[r2SCAN+rVV10] free-standing (111) slab of polar orthorhombic (Pca21) ZrO2 with 3 cation layers, c-axis polarization, per 46 Å² cell: 1 extra F⁻ on the positive side, 1 F in place of O on the negative side (remark: the same calculation in HSE06 missed its lab check; the k-mesh can miss a band edge): ionisation energy (from the bulk band edge, polarization's positive face) = 7.59 eV, ionisation energy (from the bulk band edge, polarization's negative face) = 7.27 eV
[one-shot HSE06 on r2SCAN+rVV10 orbitals and geometries] slab model of the monoclinic HfO2 (001) surface (P21/c, free-standing, 6 cation layers), bare slab, in-plane cell relaxed, areas from the unrelaxed cell (remark: not checked against measurements; the k-mesh can miss a band edge): ionisation energy (mean of both faces) = 8.69 eV, electron affinity (mean of both faces) = 2.84 eV, calculated band gap (counting any surface states) = 5.85 eV
[HSE06 on r2SCAN+rVV10 geometries] free-standing (001) slab of polar orthorhombic (Pca21) Hf0.5Zr0.5O2 with 8 cation layers, polar c axis, alternating Hf and Zr planes, 2 H2O adsorbed on each surface per 26 Å² cell, surfaces labeled by the as-cut polarization (remark: not checked against measurements; the film left that phase as it relaxed, and what it became depends on the search; sensitive to the arrangement of H; the k-mesh can miss a band edge): ionisation energy (polarization's positive face) = 5.71 eV, ionisation energy (polarization's negative face) = 5.71 eV, electron affinity (polarization's positive face) = 0.66 eV, electron affinity (polarization's negative face) = 0.66 eV, calculated band gap (counting any surface states) = 5.05 eV